Calculated properties

Within DFT (PBEsol), LaY3Se6 (Fdd2) is found to have an incompressibility of 40 GPa.

Ta2W4Mo (R-3m) was studied in PET-MAD-S 1.6 (machine-learned potential), where its arithmetic mean of the Voigt and Reuss shear moduli equals 99.99 GPa, its Hill Young's modulus E_H equals 257.4 GPa, its C11 equals 334.9 GPa, its C12 equals 135.0 GPa, its C13 equals 135.6 GPa and its C33 equals 331.4 GPa.

Within r2SCAN+D3(BJ), Bi2S2Se (R-3m) is found to have a lowest ω_opt(Γ) (< 0 if imaginary) of 42.41 cm⁻¹.

L21 TiCu2Al ((110) biaxial strain, ε = -1%) was studied in PET-OMAD-S (machine-learned potential) (remark: without LO-TO splitting), where its highest Γ-point phonon frequency equals 297 cm⁻¹.

V8Au (I4/mmm) was studied in DFT (PBEsol), where its C33 equals 300.1 GPa, its C44 equals 68.84 GPa, its Poisson's ratio (Voigt–Reuss–Hill average) equals 0.345, its polycrystalline P-wave velocity equals 5.952 km/s, its transverse sound velocity v_t of the polycrystalline aggregate equals 2.897 km/s and its θ_D^el equals 408.4 K.

Within DFT (PBEsol), Zn4CuSi (P4/mmm) is found to have an incompressibility of 89 GPa.

ScAl4Sb5 (I-4) was studied in r2SCAN meta-GGA, where its maximum zone-centre vibrational frequency of the computational cell equals 302.6 cm⁻¹.

Within PET-MAD-S 1.6+D3(BJ) (machine-learned potential), YTeBr (Pmmn) (+2% biaxial strain in the (001) plane, other dimensions held) is found to have a lowest ω_opt(Γ) (< 0 if imaginary) of 45.84 cm⁻¹.

Rb2LiSb (F-43m) was studied in DFT-LDA, where its calculated band gap E_g equals 0.9 eV.

Within DFT (PBEsol), Ca2FeCo3Si2P2 (C2) ((001) biaxial strain, ε = -1.2%) (remark: without LO-TO splitting) is found to have a highest Γ-point phonon frequency of 422 cm⁻¹.

VIr2Rh (P4/mmm) ((110) biaxial strain, ε = -2%) was studied in DFT (PBEsol), where its electronic DOS in a window of about ±0.2 eV centered on the Fermi energy equals 0.524 states/eV per atom, its Fermi-surface average of v_F equals 5.005 10⁵ m/s, its ΔE vs. the undeformed cell equals 25.89 meV/atom and its half-trace of the in-plane stress tensor (compression negative) equals -15.86 GPa.

CaSb2O6 (C2/m) (lattice parameters set to CaV2O6 values) was studied in HSE06 hybrid DFT, where its calculated E_g (direct) equals 3.580 eV.